Within AM05, Mg3SeS2 (Pm) (remark: doubtful: it includes the strain energy of another functional's geometry) is found to have an energy of mixing from MgSe and MgS in the R3m structure of 8.005 meV/atom.
Within DFT-HSE06, an antimony substitutional on niobium (Sb_Nb) (site 4 of 4) in N6Nb4TaZr (P3m1) (on 1 of 16 sublattice sites) is found to have a density of states within about 0.4 eV of the Fermi level of 0.197 states/eV per atom.
Within DFT-r2SCAN, a Cd2Hg2STe3(010) slab (Cm) (d_slab = 11.2 Å) is found to have a mean distance to the nearest neighbour of 2.665 Å, a distance between the film's outermost nuclei of 9.692 Å and a shortest distance between two atoms of 2.475 Å.
A neutral missing niobium atom (v_Nb) (site 2 of 6) in Nb14PtRu (Cmmm) (supercell size: 32 atoms, reference: pure elements) was studied in MACE-MPA-0 (machine-learned potential), where its formation energy equals 2.93 eV.